Computed values

formula; system; functional; remark; result
single gas-phase pair of neutral He and Cu atoms; state: lowest found, energy reference: free atoms; scalar-relativistic r2SCAN; not checked against measurements; "E_int at R = 0.6 Å 70.19 eV; E_int at R = 0.7 Å 41.32 eV; E_int at R = 0.8 Å 24.38 eV; E_int at R = 0.9 Å 14.34 eV; E_int at R = 1 Å 8.424 eV; E_int at R = 1.1 Å 4.983 eV"
single gas-phase pair of neutral Ti and Ag atoms; state: lowest found, energy reference: free atoms; scalar-relativistic r2SCAN; "not checked against measurements; r2SCAN's free Ti atom has a configuration that isn't the lowest in CCSD(T)"; "E_int at R = 0.9 Å 198.1 eV; E_int at R = 1 Å 124.7 eV; E_int at R = 1.1 Å 79.88 eV; E_int at R = 1.2 Å 51.49 eV; E_int at R = 1.3 Å 33.14 eV; E_int at R = 1.4 Å 21.23 eV"
single gas-phase pair of neutral V and Pb atoms; state: lowest found, energy reference: free atoms; scalar-relativistic MP2; "not checked against measurements; lacks spin-orbit coupling, which matters here"; "E_int at R = 1.8 Å 6.780 eV; E_int at R = 2 Å 1.121 eV; E_int at R = 2.2 Å 0.122 eV; E_int at R = 2.4 Å -0.857 eV"
single gas-phase pair of neutral Cr and Os atoms; state: lowest found, energy reference: free atoms; scalar-relativistic LDA; not checked against measurements; "E_int at R = 0.7 Å 680.6 eV; E_int at R = 0.8 Å 379.3 eV; E_int at R = 0.9 Å 216.3 eV"
single gas-phase pair of neutral H and Pb atoms; state: lowest found, energy reference: free atoms; scalar-relativistic LDA; not checked against measurements; "E_int at R = 0.07 Å 8794.2 eV; E_int at R = 0.1 Å 5001.9 eV; E_int at R = 0.125 Å 3409.9 eV; E_int at R = 0.15 Å 2428.5 eV; E_int at R = 0.2 Å 1353.5 eV; E_int at R = 0.25 Å 837.6 eV"
an isolated pair of neutral Ca and V atoms; lowest electronic state found, relative to the separate atoms; scalar-relativistic ωB97M-V; not checked against measurements; "E_int at R = 0.5 Å 919.4 eV; E_int at R = 0.6 Å 538.0 eV; E_int at R = 0.7 Å 307.5 eV; E_int at R = 0.8 Å 180.6 eV; E_int at R = 0.9 Å 114.4 eV; E_int at R = 1 Å 75.04 eV"
single gas-phase pair of neutral Cu and Mo atoms; state: lowest found, energy reference: free atoms; scalar-relativistic PBE0; not checked against measurements; "E_int at R = 0.7 Å 558.4 eV; E_int at R = 0.8 Å 319.7 eV; E_int at R = 0.9 Å 191.9 eV; E_int at R = 1 Å 118.6 eV; E_int at R = 1.1 Å 74.30 eV; E_int at R = 1.2 Å 46.89 eV"
an isolated pair of neutral Ga and Rb atoms; lowest electronic state found, relative to the separate atoms; scalar-relativistic PBE0; not checked against measurements; "E_int at R = 1.2 Å 61.11 eV; E_int at R = 1.3 Å 41.88 eV; E_int at R = 1.4 Å 28.95 eV; E_int at R = 1.5 Å 20.21 eV; E_int at R = 1.6 Å 14.26 eV; E_int at R = 1.8 Å 7.252 eV"
single gas-phase pair of neutral Ne and Ca atoms; state: lowest found, energy reference: free atoms; scalar-relativistic PBE0; not checked against measurements; "E_int at R = 1.5 Å 6.779 eV; E_int at R = 1.6 Å 4.447 eV; E_int at R = 1.8 Å 1.967 eV; E_int at R = 2 Å 0.956 eV; E_int at R = 2.2 Å 0.538 eV; E_int at R = 2.4 Å 0.345 eV"
single gas-phase pair of neutral He and F atoms; state: lowest found, energy reference: free atoms; scalar-relativistic LDA; not checked against measurements; "E_int at R = 0.05 Å 3831.3 eV; E_int at R = 0.07 Å 2469.2 eV; E_int at R = 0.1 Å 1500.9 eV; E_int at R = 0.125 Å 1072.4 eV; E_int at R = 0.15 Å 797.5 eV; E_int at R = 0.2 Å 472.2 eV"
single gas-phase pair of neutral Na and Sb atoms; state: lowest found, energy reference: free atoms; scalar-relativistic r2SCAN; not checked against measurements; "E_int at R = 0.5 Å 1081.6 eV; E_int at R = 0.6 Å 621.7 eV; E_int at R = 0.7 Å 384.6 eV; E_int at R = 0.8 Å 247.4 eV; E_int at R = 0.9 Å 155.9 eV; E_int at R = 1 Å 98.15 eV"
single gas-phase pair of neutral Rh and Ta atoms; state: lowest found, energy reference: free atoms; scalar-relativistic PBE0; not checked against measurements; "E_int at R = 0.35 Å 10874.2 eV; E_int at R = 0.4 Å 7430.8 eV; E_int at R = 0.45 Å 5159.8 eV; E_int at R = 0.5 Å 3624.8 eV; E_int at R = 0.6 Å 1927.7 eV; E_int at R = 0.7 Å 1094.2 eV"
single gas-phase pair of neutral S and Fe atoms; state: lowest found, energy reference: free atoms; scalar-relativistic r2SCAN; not checked against measurements; "E_int at R = 0.5 Å 821.6 eV; E_int at R = 0.6 Å 476.3 eV; E_int at R = 0.7 Å 278.1 eV; E_int at R = 0.8 Å 157.5 eV; E_int at R = 0.9 Å 91.52 eV; E_int at R = 1 Å 55.75 eV"
single gas-phase pair of neutral Sc and Br atoms; state: lowest found, energy reference: free atoms; scalar-relativistic Hartree-Fock; not checked against measurements; "E_int at R = 1.2 Å 59.47 eV; E_int at R = 1.3 Å 41.11 eV; E_int at R = 1.4 Å 27.60 eV; E_int at R = 1.5 Å 18.17 eV; E_int at R = 1.6 Å 11.51 eV; E_int at R = 1.8 Å 3.435 eV"
single gas-phase pair of neutral I and Xe atoms; state: lowest found, energy reference: free atoms; scalar-relativistic PBE0; not checked against measurements; "E_int at R = 1.4 Å 82.72 eV; E_int at R = 1.5 Å 59.27 eV; E_int at R = 1.6 Å 42.54 eV; E_int at R = 1.8 Å 22.38 eV; E_int at R = 2 Å 11.64 eV; E_int at R = 2.2 Å 5.892 eV"
isolated neutral Ni–Ni atom pair; state: lowest found, energy reference: free atoms; scalar-relativistic MP2; not checked against measurements; "E_int at R = 1.2 Å 24.44 eV; E_int at R = 1.8 Å -2.032 eV"
single gas-phase pair of neutral Ti and Lu atoms; state: lowest found, energy reference: free atoms; scalar-relativistic CCSD(T); "not checked against measurements; less sure, as one determinant describes the pair poorly"; E_int at R = 2 Å 1.016 eV
single gas-phase pair of neutral N and Mn atoms; state: lowest found, energy reference: free atoms; scalar-relativistic MP2; "not checked against measurements; far from CCSD(T), as second order isn't enough"; "E_int at R = 1.1 Å 6.764 eV; E_int at R = 1.2 Å 1.724 eV"
single gas-phase pair of neutral Na and I atoms; state: lowest found, energy reference: free atoms; scalar-relativistic MP2; not checked against measurements; "E_int at R = 0.2 Å 10340.3 eV; E_int at R = 0.25 Å 6376.6 eV; E_int at R = 0.3 Å 4239.1 eV; E_int at R = 0.35 Å 2960.7 eV; E_int at R = 0.4 Å 2105.9 eV; E_int at R = 0.5 Å 1125.0 eV"
single gas-phase pair of neutral O and I atoms; state: lowest found, energy reference: free atoms; scalar-relativistic r2SCAN; not checked against measurements; "E_int at R = 0.2 Å 7803.6 eV; E_int at R = 0.25 Å 4810.4 eV; E_int at R = 0.3 Å 3169.7 eV; E_int at R = 0.35 Å 2208.9 eV; E_int at R = 0.4 Å 1591.6 eV; E_int at R = 0.45 Å 1160.9 eV"
an isolated pair of neutral W atoms; lowest electronic state found, relative to the separate atoms; scalar-relativistic Hartree-Fock; not checked against measurements; E_int at R = 1 Å 268.8 eV
single gas-phase pair of neutral F and Si atoms; state: lowest found, energy reference: free atoms; scalar-relativistic Hartree-Fock; not checked against measurements; "E_int at R = 0.1 Å 9488.7 eV; E_int at R = 0.125 Å 6666.7 eV; E_int at R = 0.15 Å 4934.9 eV; E_int at R = 0.2 Å 2971.4 eV; E_int at R = 0.25 Å 1901.8 eV; E_int at R = 0.3 Å 1260.5 eV"
single gas-phase pair of neutral Mn and Ag atoms; state: lowest found, energy reference: free atoms; scalar-relativistic CCSD(T); not checked against measurements; E_int at R = 2.4 Å -0.806 eV
an isolated pair of neutral Be and O atoms; lowest electronic state found, relative to the separate atoms; scalar-relativistic MP2; "not checked against measurements; less sure, as one determinant describes the pair poorly"; "E_int at R = 0.07 Å 4336.9 eV; E_int at R = 0.1 Å 2628.0 eV; E_int at R = 0.125 Å 1871.8 eV"